Simulation summary

Calculations on one Cr atom adsorbed on suspended graphene with an SW(55-77) defect (at the site where it adsorbs) with r2SCAN+rVV10 (remark: this method missed its lab check; the atom heals the defect) yield a distance from the sheet's mid-plane of 2.37 Å. Calculations on Si-terminated TiSi(210) (lattice constants b < c < a) with adsorbed SiBr<sub>2</sub>I<sub>2</sub> with rev-vdW-DF2 (remark: an adsorbate has partly split; some starts fell apart, so it may be short-lived) yield a shortest bond from adsorbate Si to surface Si of 2.47 Å, a shortest bond from adsorbate Br to surface Ti of 2.64 Å, a shortest bond from adsorbate I to surface Ti of 2.89 Å, a shortest bond from adsorbate I to surface Si of 3.12 Å, a longest Br-Si bond length within the adsorbate of 2.45 Å and a longest Si-I bond length within the adsorbate of 3.01 Å. Calculations on the reaction [C3H7O]* + HfCp(NMe2)3 → NMe2* + [C3H7O]Hf(C5H5)(NMe2)2 (HfCp(NMe2)3 = (cyclopentadienyl)tris(dimethylamido)hafnium) at a full inhibitor layer of isopropanol (bound by iPrOH → C3H7O* + ½ H2; 3.8 per nm²) on Ru(0001) (clean surface) (simulation cell cross-section 1.57 nm²) with r2SCAN+rVV10 (remark: not checked against measurements) yield a reaction energy (from the separated reactants to the adsorbed products) of -0.86 eV. With HSE, we obtain for polar orthorhombic (Pca21) HfO<sub>2</sub> with N on 6.25% of the anion sites and compensating vacancies on 3.12% of the O sites (Hf<sub>32</sub>O<sub>58</sub>N<sub>4</sub> supercell, cell shape and volume relaxed to zero stress) a mean static permittivity (at fixed strain) of 23.7, a static permittivity along the long axis a (at fixed strain) of 19.6, a static permittivity along b (at fixed strain) of 24.3 and a static permittivity along the polar axis c (at fixed strain) of 27.2. Calculations on the reaction Ti(HN(CH3)2)Cp(NH)* → TiCp(NH)* + HN(CH3)2* on N/Ti-terminated TiN(100) with rev-vdW-DF2 (remark: this method missed its lab check; no saddle, as the path falls straight to the products) yield an energy of the proposed path's top above the adsorbed reactant of 0.36 eV. With PBE0-D3(BJ)//ωB97X-D3(BJ), we obtain for the gas-phase dissociation NHMe → NMe + H (parent molecule: methylaminyl radical) (remark: not checked against measurements) a bond dissociation energy at 0 K of 3.50 eV. Calculations on a two-atom system of uncharged Cr and Hg in free space (most stable electronic state found) with scalar-relativistic r2SCAN yield an energy of the next electron configuration found above the lowest (1.2 Å apart) of 0.07 eV, an energy of the next electron configuration found above the lowest (1.3 Å apart) of 0.15 eV, an energy of the next electron configuration found above the lowest (1.4 Å apart) of 0.71 eV, an energy of the next electron configuration found above the lowest (1.5 Å apart) of 0.19 eV, an energy of the next electron configuration found above the lowest (1.6 Å apart) of 0.18 eV and an energy of the next electron configuration found above the lowest (1.8 Å apart) of 0.91 eV. With a collision-limit estimate on r2SCAN-D4//PBE0-D3(BJ), we obtain for the gas-phase reaction AlMe(NMe2)2 → AlMe(NMe2) + NMe2 (remark: not checked against measurements) a log10 of an upper bound on the high-pressure rate constant in s⁻¹ (200 °C) of -19.0, a log10 of an upper bound on the high-pressure rate constant in s⁻¹ (300 °C) of -12.3 and a log10 of an upper bound on the high-pressure rate constant in s⁻¹ (400 °C) of -7.6. With r²SCAN, we obtain for an O atom (bonded to 1 In, 1 Ga and 2 Zn; 2.69 Å from the defect) at an O vacancy holding two H (charge +2; as one H on metal and a hydroxyl; the missing O was bonded to 1 In and 2 Ga; nearest metals Ga at 1.7 Å, In at 2.2 Å, Ga at 2.5 Å, Zn at 3.0 Å and Ga at 3.5 Å) in amorphous InGaZnO4 of low density (5.53 g/cm³) (remark: not checked against measurements; a learned potential made the glass; without the cell's charged background, about 0.2 eV higher per unit of positive charge; with the core hole its sign may differ) an initial-state O 1s binding-energy shift (relative to its element's mean in the defect-free film) of 0.52 eV and an initial-state O 1s binding-energy shift (relative to the same atom without the defect) of 0.24 eV. With r2SCAN-D4//ωB97X-D3(BJ), we obtain for the dissociation of gaseous Pt(CO)<sub>4</sub> into Pt(CO)<sub>3</sub> and CO (remark: not checked against measurements) a bond dissociation energy at 0 K of 0.82 eV. With rev-vdW-DF2, we obtain for CH<sub>3</sub>NCH<sub>2</sub>/HfN(100) with mixed Hf/N termination (remark: this method missed its lab check on binding energies; the program warned about an electronic state) a harmonic free energy of adsorption at 10 Pa (200 °C) of -0.72 eV, a harmonic free energy of adsorption at 10 Pa (300 °C) of -0.46 eV and a harmonic free energy of adsorption at 10 Pa (400 °C) of -0.21 eV. With dielectric-dependent range-separated hybrid r2SCAN, we obtain for Na on B's site in free-standing monolayer h-BN (remark: the conduction band edge is a weakly bound state; such values missed their lab check) a transition level below conduction band (+1/0) of 6.43 eV, a transition level below conduction band (0/-1) of 3.13 eV and a transition level below conduction band (-1/-2) of 0.96 eV. Calculations on cubic (B1) Al<sub>0.67</sub>Sc<sub>0.33</sub>N with 4.17% cation-site Ca and 4.17% anion-site O substitution (unstressed, disorder represented by a single Al<sub>30</sub>Sc<sub>16</sub>Ca<sub>2</sub>N<sub>46</sub>O<sub>2</sub> quasirandom cell) with r²SCAN (remark: not checked against measurements) yield a lattice constant a of 4.257 Å. With transition-state theory on optB88-vdW//r2SCAN+rVV10, we obtain for the reaction HfCl4 → HfCl3* + Cl* at a full inhibitor layer of (dimethylamino)trimethylsilane (bound by SiMe3(NMe2) → SiC5H14N* + ½ H2; 2.0 per nm²), less one molecule per cell, on W(110) (clean surface) (1.48 nm² supercell, gas pressure 10 Pa) (remark: not checked against measurements; with estimated vibrations) a Arrhenius activation energy of the reaction from the adsorbed state (250 °C) of 0.32 eV, a log10 of the rate constant of the reaction from the adsorbed state in s⁻¹ (250 °C) of 10.0, a log10 of the reverse rate constant in s⁻¹ (250 °C) of 12.1 and a log10 of the forward rate per site in s⁻¹, ignoring the reverse reaction (250 °C) of 4.1. Calculations on the gas-phase reaction AlBrI2 → AlBrI + I with optB88-vdW//PBE0-D3(BJ) (remark: not checked against measurements) yield a reaction enthalpy at 298 K of 301.1 kJ/mol. With LC-ωPBE-D3(BJ)/SMD//B3LYP-D4, we obtain for Si-Si bond oxidation in an aqueous medium with HO<sub>2</sub>⁻ as the oxidant (silicon represented by a SiHF<sub>2</sub>-SiH<sub>3</sub> cluster) (multistep oxidation in 1 M etchant with 3 extra explicit solvent waters) (remark: this method missed its lab check; the vibrations don't confirm a saddle) a Gibbs energy of the third transition state relative to the separated reactants (Si-O forms and Si-O breaks, 25 °C) of 20.1 kJ/mol. With DD-PBE0 on HSE06 geometries, we obtain for the vacancy–Al complex (v<sub>O</sub>–Al<sub>Ti</sub>) in rutile O<sub>2</sub>Ti [P4<sub>2</sub>/mnm] (charge 0, spin 1/2, about C1 symmetry, nucleus: O with 3 Ti at 1.87 to 2.01 Å, 2.01 Å from the atom with the most spin) an isotropic ¹⁷O hyperfine coupling a of 6.59 MHz, an axial ¹⁷O hyperfine coupling b (A∥ = a + 2b) of -3.62 MHz, a quadrupole coupling eQVzz/h of ¹⁷O of 1.06 MHz and a net spin on the atom (in its Voronoi cell) of 0.019 electrons. Calculations on P21/c-phase ZrO<sub>2</sub> doped with scandium (6.25% of cations), with oxygen vacancies on 1.56% of oxygen sites for charge compensation and on another 1.56% without compensation (unstressed, disorder represented by a single Zr<sub>30</sub>Sc<sub>2</sub>O<sub>62</sub> quasirandom cell) with LDA (remark: not checked against measurements) yield a shortest edge of the pseudocubic cell of 5.088 Å, a middle edge of the pseudocubic cell of 5.170 Å and a longest edge of the pseudocubic cell of 5.233 Å. With RPBE//r2SCAN+rVV10, we obtain for the etch step COF2(g) → COF (on 1 O and 1 Ti) + F (on 1 Ti) (COF2 breaking its C-F bond) on clean TiO<sub>2</sub>-terminated (001) surface of tetragonal SrTiO<sub>3</sub> (1.21 nm^2 surface supercell) (remark: not checked against measurements) a reaction energy (from the separated reactants to the product) of -2.01 eV. With CCSD(T)//PBE0-D3(BJ), we obtain for the gas-phase reaction ZrCl3(StBu) → ZrCl3(SH) + Me2C=CH2 (remark: not checked against measurements) an activation enthalpy at 298 K (one step) of 170.4 kJ/mol. Calculations on Ta_i at the Lomer dislocation in Si [Fd-3m] (Burgers vector 1/2⟨110⟩, line along ⟨110⟩, glide plane (001), core structure: 5/7 ring, one defect per 15.4 Å of line) with dielectric-dependent r2SCAN hybrid on r2SCAN geometries (remark: the same calculation in r2SCAN missed its lab check; the crystal between the cell's cores is strongly sheared) yield a binding energy to the dislocation (positive if they attract, Fermi level at mid-gap, charge -1 at the core and 0 in the bulk) of 1.42 eV. With rev-vdW-DF2//r2SCAN+rVV10, we obtain for the reaction C (adatom) + Si (top layer) → C (top layer) + Si (adatom) (an adatom's exchange into the top layer) on 2×1-reconstructed clean Si(001) surface at −3.0% biaxial in-plane strain (periodic surface cell, 2.22 nm²) (remark: not checked against measurements) a reaction energy of -0.56 eV. With B3LYP-D4/C-PCM, we obtain for the first transition state in the aqueous cleavage of the Ge-Ge bond of Ge(OH)3-GeH3 (a cluster model of germanium) by HF (3 further explicit waters, etchant at 1 mol/L, associative path; at this point: Ge-F forms and H transfer) a Ge-Ge distance (bond to the leaving group) of 2.430 Å, a magnitude of the imaginary frequency of 127 cm-1, a Ge-F distance (forming bond) of 2.371 Å and an angle between the forming bond and the bond to the leaving group of 76 degrees. Calculations on Ge(OMe)4 adsorbed on α-cristobalite SiO2(101) with 4.9 single silanols per nm² (adsorbed without dissociation, 0.61/nm²) with ωB97M-V//r2SCAN+rVV10 (remark: the same calculation in r2SCAN+rVV10 missed its lab check) yield an adsorption energy (negative if bound) of -1.14 eV.